{"formula": "(111) face of Cu2O with no adsorbed species", "case": "recoil ejection of O from the surface, T = 0 K, cell area A = 1.24 nm², E_recoil = 7.456 eV, outward and ⊥ surface, O bound to 4 substrate Cu atoms, height −1.14 Å relative to the topmost atom, single trajectory", "xc": "r²SCAN molecular dynamics", "largest force drawing O back toward the surface [eV/Å]": 4.33, "O rise at F_max [Å]": 1.96, "off-normal flight angle at the point of O escape [degrees]": 5, "parallel kinetic energy E_∥ of O on clearing the surface [eV]": 0.00, "substrate kinetic energy as the oxygen atom escapes from the surface [eV]": 0.87, "maximum slab-atom displacement d_max as the O clears the surface [Å]": 0.57}